Task: estimate the LDA result for the (100) In4GaN5 surface in Imm2 (film 6.9 angstroms in thickness) (remark: doubtful: it includes the strain energy of another functional's geometry).
Answer: E_surf 1.73 J/m²

Task: estimate the r2SCAN result for the (001) LiCrGe2O6 surface in C2/c (film 10.2 angstroms in thickness).
Answer: E_surf 1.33 J/m²

Task: estimate the HSE06 result for the (100) surface of BaAg2SnS2Se2 in C2 (8.2 Å film).
Answer: E_surf 0.21 J/m²

Q: What does r²SCAN+rVV10 give for the (11-20) YNi4ZnSn2 surface in R-3m (film 10.5 angstroms in thickness)?
A: The E_surf is 1.60 J/m².

Task: estimate the PBEsol+SOC result for the (0001) EuCd2Sb2 surface in P-3m1 (film 14.9 angstroms in thickness).
Answer: E_surf 0.43 J/m²

Q: What does MEAM (force field) give for the (11-20) Co4Pd surface in R-3m (film 5.1 angstroms in thickness)?
A: The E_surf is 2.09 J/m².

Q: What does HSE06 give for the (001) Ta9Nb2 surface in C2/m (film 10.9 angstroms in thickness) (remark: doubtful: it includes the strain energy of another functional's geometry)?
A: The E_surf is 2.96 J/m².

Q: What does r²SCAN+rVV10 give for the (11-20) BaNi2Ge surface in R-3m (film 4.1 angstroms in thickness)?
A: The E_surf is 1.19 J/m².